Computed values

Crystal & Space group & Theory & Mean electron effective mass [electron masses] \\
\hline
InAlN$_2$ & No. 160 & PBEsol & 0.13 \\